DFT results

| Crystal | Space group | Method | E_form [eV per atom] |
|---|---|---|---|
| monoclinic Sr8B7O2N11S4 | C2 | r2SCAN+rVV10 | -1.68 |
| Al4Mo2O9 | C2/m | r2SCAN+U | -2.87 |
| beta-SiB3 | - | SCAN | -0.04 |
| tetragonal MgAc2SiN4 | I-4 | r2SCAN+rVV10 | -1.23 |